Formula	Symmetry	System	experiment	Functional	Remark	Result
W2MoS4Te2	Cm	sheet, 1 layer	-	SG4	doubtful: it includes the strain energy of another functional's geometry	energy of formation -0.6 eV per atom
NaIrPb2O6	R3	indium replacing lead (site 1 of 2), 1 out of 6	-	r2SCAN+SOC	-	substitution energy -1.5 eV
Zr3Co2PtAl3	P-62m	rhodium replacing cobalt, 1 out of 6	-	OFR2	-	density of states within about 0.4 eV of the Fermi level 0.578 states/eV per atom
NaFeGe2O6	C2/c	-	-	r2SCAN+rVV10	not the ground state; doubtful: it includes the strain energy of another functional's geometry	energy of formation -1.9 eV per atom
Cs3TaO4	I-42m	(100) slab, 9.2 Å thick film	-	DFT-HSE06	-	electron affinity 1.6 eV
BaNi2P4	I4/mmm	-	-	DFT-r2SCAN	-	volume 18 Å³ per atom
ZrNiSi	Imm2	(100) surface, 5.9 Å film	-	DFT-HSE06	-	work function 4.1 eV
SrGa6	P4/mmm	neutral boron in an interstitial position, 28-atom supercell	-	DFT-PBEsol	-	largest shift of a host atom 0.065 Å
ZnS	P3m1	-	ZnS (zinc blende, F-43m): band gap = 3.7 eV	SCAN+rVV10	-	computed widest gap near the Fermi level 2.657 eV; computed gap between filled and empty levels 2.657 eV
α-tungsten trioxide	P4/nmm	rhodium replacing tungsten, 1 out of 8	-	optPBE-vdW	-	net spin moment of the cell 2.999 μB; largest spin moment on one atom 0.893 μB
La2FeCoO6	R-3	(11-20) surface, 10.9 Å film	-	DFT-HSE06	-	electron affinity 3.8 eV
Mg2VIn3S8	R-3m	neutral copper in an interstitial position, 28-atom supercell	-	DFT-r2SCAN	-	largest shift of a host atom 0.397 Å
Ba2ZrFeO6	Fm-3m	rubidium replacing barium, 1 out of 6	-	DFT-r2SCAN	doubtful: the cells may be in different spin or electronic states, so their differences needn't come from the stated change	density of states within about 0.4 eV of the Fermi level 0.256 states/eV per atom; spin polarisation near the Fermi level -87.71 %; net spin moment of the cell 7 μB; largest spin moment on one atom 2.008 μB
indium bismuthide	P4/nmm	tellurium replacing indium, 1 out of 16	-	DFT-r2SCAN	-	lattice constant a 4.905 Å; lattice constant c 5.323 Å; mean distance from the doped site to its 12 nearest neighbours 3.655 Å; change in volume per atom 1.806 %
Ta3Si	I-4	(100) slab, 10.2 Å thick film	-	TASK	-	work function 3.7 eV
In5Ga3P8	R3m	-	-	DFT-HSE06	-	lattice constant a 4.057 Å; lattice constant c 79.78 Å